Simulation summary

[rSCAN] Ga₂Al₂P₃As (Pm), under biaxial strain of +1.2% in the (100) plane: electron effective mass = 0.39 m_e
[DFT (PBE)] BaPbTi₂O₆ (Amm2): electron effective mass = 0.77 m_e
[GFN1-xTB (tight binding)] W₂Mo₂S₃Se₅ (P3m1): electron effective mass = 0.96 m_e
[PBE+D3(BJ)] Cs₂Cd₂Sb₂SeS₅ (Cm): electron effective mass = 0.30 m_e
[DFT (PBE)] Cs₂Pb₂Cl₅Br (Cmmm): electron effective mass = 0.27 m_e
[r2SCAN+rVV10] Pb₃ZnS₂Se₂ (Cm): electron effective mass = 0.34 m_e
[DFT (PBEsol)] In₅GaP₆ (P3m1): electron effective mass = 0.06 m_e
[PBEsol+D3] Ga₄SeS₃ (P3m1): electron effective mass = 0.52 m_e
[DFT (PBEsol)] CsRbSnF₆ (P3m1), under biaxial strain of +2% in the (10-10) plane: electron effective mass = 0.66 m_e
[rev-vdW-DF2] CuInClBr (Amm2) (remark: doubtful): electron effective mass = 0.37 m_e
[DFT (PBE)] InCu7O4 (C2/m): electron effective mass = 0.25 m_e
[PBE+D3(BJ)] silica (P6₂22): electron effective mass = 0.53 m_e [lab value: SiO2 (amorphous): electron mass 0.5 m_e (film, tunnelling effective mass, thermally grown thin oxide, Fowler-Nordheim tunnelling)]
[DFT (PBE)] InAl7N8 (P3m1): electron effective mass = 0.48 m_e
[DFT-LDA] GeSiO₄ (Fmmm): electron effective mass = 0.54 m_e
[DFT-LDA] Al₂InGaSe₆ (R3) (remark: doubtful: the gap is so narrow that the bands may be inverted): electron effective mass = 0.05 m_e
[DFT (PBEsol)] Al₂AsSb (Cm): electron effective mass = 0.10 m_e